Simulation summary

BiTe2 (P-3m1) / r²SCAN+D4 / highest Drude plasma frequency along any direction: 8.11 eV / resistivity–MFP product: 9.8 10⁻¹⁶ Ω m² / resistivity × electron MFP, best axis: 8.3 10⁻¹⁶ Ω m² / highest ρλ among the transport axes: 10.8 10⁻¹⁶ Ω m²